Computed values

Within HSE06, the N–Li complex (N$_{\mathrm{O}}$–Li$_{\mathrm{i}}$) in monoclinic HfO$_{2}$ (charge +1, spin 1/2, on the O site with 3 Hf at a mean 2.08 Å, about C1 symmetry, nucleus: Li with 4 O at 1.81 to 2.27 Å, 1 N at 2.11 Å and 3 Hf at 2.46 to 2.75 Å, part of the defect, 2.11 Å from the atom with the most spin) (remark: this charge is never the stable one) is found to have an A(⁷Li) principal value (smallest in magnitude) of -3.22 MHz, an intermediate-magnitude principal value of the ⁷Li hyperfine tensor of 3.46 MHz and a ⁷Li A-tensor eigenvalue with the largest absolute value of -3.82 MHz.
Within HSE06, the Li–Li complex (LiZn–LiZn) in ZnGaInO$_{4}$ (space group P2/m, no. 10) (Ga and Zn ordered in rows, charge -1, spin 1/2, about Cs symmetry, nucleus: Li with 4 O at 1.95 to 2.01 Å, part of the defect, 2.01 Å from the atom with the most spin, mean of 2 alike) is found to have an A(⁷Li) principal value (smallest in magnitude) of 2.29 MHz, an intermediate-magnitude principal value of the ⁷Li hyperfine tensor of -5.41 MHz and a ⁷Li A-tensor eigenvalue with the largest absolute value of -6.29 MHz.